Computed values

crystal  symmetry  system  method  remark  surface energy σ [J/m^2]  expt.
GdY2N3  P-3m1  (11-20) slab, thickness t = 3.4 Å  SevenNet-l3i5+D3(BJ) (machine-learned potential)  -  1.63  -
InGaN2  R-3m  (11-20) slab, thickness t = 7.8 Å  PET-MAD-S 1.6 (machine-learned potential)  -  1.77  -
C16 Zr2Ni  -  (101) slab, thickness t = 6.0 Å  DFT-LDA  doubtful: it includes the strain energy of another functional's geometry  2.09  -
orthorhombic tridymite (SiO2)  C222_1  (110) slab, thickness t = 13.1 Å  DFT (PBEsol)  -  1.70  SiO2 (phase not stated): mean surface energy = 0.287 J/m² (surface free energy in vacuo)
AuIn4  Ccce  (001) surface, 6.4 Å film  DFT (PBEsol)  -  0.69  -
Li2CuO2  Immm  (010) slab, thickness t = 3.6 Å  CHGNet 0.3.0 (machine-learned potential)  -  0.48  -
wurtzite GaAs  -  (11-20) slab, thickness t = 8.1 Å  PBE+D3(BJ)  doubtful: it includes the strain energy of another functional's geometry  0.73  GaAs (zinc-blende, F-43m): surface energy = 0.86 J/m² ((110) face)
rock-salt TiN  -  (110) slab, thickness t = 10.4 Å  DFT (PBEsol)  -  2.99  -